Computed values

trigonal NiPtF6 in P-31c, #163 | r2SCAN+U | Pugh's ratio B/G 1.92 | speed of longitudinal sound waves 4.12 km s⁻¹ | vt 2.29 km s⁻¹ | Debye-averaged speed of sound 2.55 km s⁻¹ | Debye temperature (ΘD) 334 K | κL,min 0.94 W/m-K
Sc2Ti4Al3N3 in C2/c | r²SCAN (remark: metallic, and in good metals electrons carry most of the heat) | Pugh's ratio B/G 1.33 | speed of longitudinal sound waves 8.50 km s⁻¹ | vt 5.21 km s⁻¹ | Debye-averaged speed of sound 5.75 km s⁻¹ | Debye temperature (ΘD) 711 K | κL,min 1.8 W/m-K